Fr2PdF4 (space group No. 123) | r2SCAN | shortest Pd–F bond length 1.97 Å | shortest Fr–F bond length 3.16 Å
CsLa2CuSeS3 (space group No. 63) | r2SCAN+rVV10 | E_form -1.93 eV atom⁻¹
La3Cu3Au (space group No. 44) | r2SCAN | stiffness matrix element C11 70.9 GPa | stiffness matrix element C12 45.0 GPa | stiffness matrix element C13 41.3 GPa | stiffness matrix element C22 77.1 GPa | stiffness matrix element C23 59.6 GPa | stiffness matrix element C33 74.2 GPa
Rb4Y3USe8 (space group No. 166) | r2SCAN+rVV10 | magnetic moment 0.19 μB per atom
LaY2PdPt2Sn3 (space group No. 38) | r2SCAN | D(E_F) with spin-orbit interaction 0.31 per eV per atom
LaY2 (space group No. 164) | r2SCAN | G 21.0 GPa | Young's modulus 52.0 GPa | transverse contraction ratio 0.24 | density 5.02 g/cc | hydrostatic bulk modulus 33.1 GPa | elastic anisotropy index Aᵁ 1.9
LaMg2Zn4 (space group I4/mmm) | r2SCAN | N_5d(E_F) of La in states/(eV·La atom) 1.00 | N_4f(E_F) of La in states/(eV·La atom) 0.11 | N_3d(E_F) of Zn in states/(eV·Zn atom) 0.007
Na2AgInF6 (space group No. 146) | HSE06 | calculated E_gap 4.08 eV
K3Cu3As2 (space group No. 166) | r2SCAN | G 13.0 GPa | Young's modulus 33.6 GPa | transverse contraction ratio 0.30 | density 3.89 g/cc | hydrostatic bulk modulus 27.2 GPa | elastic anisotropy index Aᵁ 3.0
RbKNa2Se2 (space group No. 99) | r2SCAN+rVV10 | hole effective mass m_h* in the (001) plane 1.4 m_e | hole eff. mass (c direction) 18 m_e
Li2Ca3MgSi2N6 (space group No. 12) | r2SCAN | mean net atomic charge of Li from Bader analysis 0.86 e | mean net atomic charge of Ca from Bader analysis 1.48 e | mean net atomic charge of Mg from Bader analysis 1.69 e | mean net atomic charge of Si from Bader analysis 3.09 e | mean net atomic charge of N from Bader analysis -2.34 e
Ba2GaMoO6 (space group I4/mmm) | r2SCAN+U | electron density-of-states effective mass 3.3 m_e | N_c at 300 K 1.5e+20 cm^-3 | energy distance to the next-lowest conduction band with the same spin orientation 0.18 eV | m_h* 3.9 m_e | density of states effective mass of holes 3.4 m_e | 300 K effective density of valence-band states N_V 1.6e+20 cm^-3
PbGa2Br8 (space group No. 12) | r2SCAN+rVV10 | number of 6s electrons per lead atom in filled states 2.0 | centre of gravity of the occupied Pb 6s states with respect to the top of the valence band -6.34 eV | number of 6p electrons per lead atom in filled states 1.3 | number of 4s electrons per gallium atom in filled states 0.9 | centre of gravity of the occupied Ga 4s states with respect to the top of the valence band -7.15 eV | number of 4p electrons per gallium atom in filled states 1.6
Na4Ba2SrAs4 (space group Immm) | r2SCAN+rVV10 | shortest As–As bond length 2.52 Å | shortest Na–As bond length 2.92 Å | shortest Sr–As bond length 3.25 Å | shortest Na–Ba bond length 3.41 Å
Zr2NiAl3 (space group No. 194) | r2SCAN | N_4d(E_F) of Zr in states/(eV·Zr atom) 1.05 | N_3d(E_F) of Ni in states/(eV·Ni atom) 0.64 | N_3p(E_F) of Al in states/(eV·Al atom) 0.18
C3H9Cl3GaOP (space group Cc) | r2SCAN+rVV10 shifted to the HSE06 gap | index of refraction at 589 nm for light polarized 25° from the c-axis 1.60 | n(589 nm) at 42° from the a axis 1.63 | refractive index along the b axis at 589 nm 1.63